orthorhombic MoWGe2Si2 (space group Cmmm, #65) ((1+1) SL) was studied in PET-OMat-S (machine-learned potential), where its V/N equals 14 Å^3/atom.
Within PET-OMat-S (machine-learned potential), tetragonal In2GaSb3 (space group I-4m2, #119) is found to have a formation energy per atom of -0.1 eV atom⁻¹.
Co2NiPtSi4 (space group Pmm2) (2 + 2 superlattice) was studied in DFT (PBEsol), where its net spin moment equals 0.1 μB per atom.
orthorhombic MnFeW2Si4 (space group Pmm2, #25) ((1+1) SL) was studied in MACE-MPA-0 (machine-learned potential), where its formation energy per atom equals -0.1 eV atom⁻¹.
Within PBEsol+D3, rhombohedral Mg4S2TeSe (space group R3m, #160) ((2+2) SL) is found to have a calculated bandgap of 1.3 eV.
tetragonal Ta4MoWCo2 (space group P4/mmm, #123) ((1+1) SL) was studied in PET-OMat-S (machine-learned potential), where its Hill-averaged shear modulus GH equals 87.37 GPa and its aggregate Young's modulus Y (VRH) equals 229.2 GPa.
hexagonal HfNbC2 (space group P-6m2, #187) was studied in DFT-LDA (remark: doubtful: it includes the strain energy of another functional's geometry), where its formation energy per atom equals -0.5 eV atom⁻¹.
orthorhombic PdCoSi2 (space group Pmmn, #59) was studied in SevenNet-l3i5 (machine-learned potential), where its bulk modulus K equals 98 GPa.